DFT-PBEsol gives VMo2S4 (space group C2/m) (-1.2% uniaxial strain along [001]) a density of states within about 0.2 eV of the Fermi energy of 0.579 states/eV per atom, a spin polarization near the Fermi level of -12.66 %, a largest single-site spin moment (m_max) of 1.226 Bohr magnetons, an energy difference ΔE with respect to the unstrained lattice of 1.410 meV atom⁻¹ and a σ_uniaxial (tensile > 0) of -2.266 GPa.